Simulation summary

| Crystal | Space group | Case | Method | Remark | Result |
|---|---|---|---|---|---|
| YAs₂P | Pm | - | PET-OMat-S (machine-learned potential) | - | formation energy -0.74 eV per atom |
| scandium monogermanide (ScGe) | Cmcm | - | DFT (LDA) | without LO-TO splitting | highest zone-center phonon frequency 273 cm⁻¹ |
| Ga₃GeCN₃ | Pm | 4.5 GPa | DFT-r2SCAN | - | lattice constant a 5.177 Å; lattice constant b 3.171 Å; lattice constant c 5.490 Å; density 6.187 g/cm³; mean distance to the nearest neighbour 1.918 Å; shortest distance from N to its first shell of neighbours 1.891 Å |
| Sc₃Ni₂Zn | P4/mmm | -1.2% (100) biaxial strain | r²SCAN-L | - | volume 16.4 Å³ per atom |
| HfIrSn | F4̄3m | - | DFT-PBEsol | - | elastic constant C44 43.05 GPa; Poisson's ratio (Hill average) 0.365; longitudinal speed of sound in a polycrystal 4.149 km/s; transverse speed of sound in a polycrystal 1.913 km/s; elastic Debye temperature 233.5 K |
| Mg₂Ru₃In | Cmmm | - | optB88-vdW | - | density of states within about 0.2 eV of the Fermi level 1.377 states/eV per atom |
| LaPd₂Au₄ | I4/mmm | - | DFT-PBEsol | - | formation energy -0.51 eV per atom |
| Rb2O | P-3m1 | - | DFT (LDA) | doubtful: the gap is so narrow that the bands may be crossed or inverted | calculated band gap 0.12 eV |
| Fr₅CuO₂Se | P4/mmm | - | DFT-PBEsol | - | mean electron effective mass 0.37 electron masses |
| Co₉AlGa₂ | Immm | - | DFT-PBEsol | - | formation energy -0.14 eV per atom |
| Rb2SnH6 | P-3m1 | - | OFR2 | - | volume 15.4 Å³ per atom |
| Cu₄TiSe₄ | I4̄2m | - | DFT-PBEsol | without LO-TO splitting | highest zone-center phonon frequency 333 cm⁻¹ |
| Ag₃Au₃H₄F₂ | Cm | - | DFT-PBEsol | - | volume 13.3 Å³ per atom |
| VAu4 | I4/mmm | +3% biaxial strain in the (001) plane, other dimensions held | DFT-r2SCAN | without LO-TO splitting | highest zone-center phonon frequency 222 cm⁻¹ |
| CaVZnF₆ | P312 | +3.6% (0001) biaxial strain | PBEsol+SOC | - | largest spin moment on one atom 2.651 μB; largest orbital moment on one atom, in size 0.046 μB |
| SmNi₂P₂ | Fmmm | - | DFT-PBEsol | - | formation energy -1.06 eV per atom |